Calculations on the cobalt silicide Co3Si [P63/mmc] (uniaxial strain ∥ [0001]: -2.4%) with DFT-HSE06 yield a theoretical E_gap of 0.0 eV. Measurements on unstrained Co3Si (phase not stated) find a band gap of 0 eV (metallic, no gap).
Calculations on sodium zirconate (Na2ZrO3) [C2/c] with DFT-HSE06 yield a theoretical minimum direct energy gap of 5.349 eV.